Simulation summary

LiAuF4 (lithium tetrafluoroaurate) (C2/c, No. 15); DFT-HSE06; theoretical smallest direct gap 4.35 eV; theoretical Eg^SOC 4.29 eV; theoretical direct band gap with SOC 4.29 eV
Ag2CdF4 (Cmmm); DFT-HSE06; theoretical smallest direct gap 2.36 eV; theoretical Eg^SOC 2.32 eV